Calculated properties

methylated silica glass (SiCOH) with equal numbers of methyl groups and Si atoms (simulation cell Si22C22O33H66), reaction Si-CH3 + H2S → Si-SH + CH4 of one molecule with one Si-CH3 bond, at one 1.84 Å bond picked as typical, with the attacked Si bonded to O at 1.63, O at 1.63, O at 1.63 and C at 1.84 Å, and the leaving C to 3 H and 1 Si at angles of 111°, 111° and 111° to the bond, in the product | r²SCAN+rVV10 (remark: the glass is a bond-switching model) | d(Si–S) between the attacked atom and the S from the molecule: 2.12 angstrom
amorphous SiC:H dielectric whose H atomic fraction is 42% (represented by Si40C44H60), reaction Si-H + H2S → Si-SH + H2 of one molecule with one Si-H bond, at one 1.49 Å bond picked as typical, with the attacked Si bonded to 2 H and 2 C, and the leaving H to 1 Si, in the product | r²SCAN+rVV10 (remark: the glass is a bond-switching model) | d(Si–S) between the attacked atom and the S from the molecule: 2.14 angstrom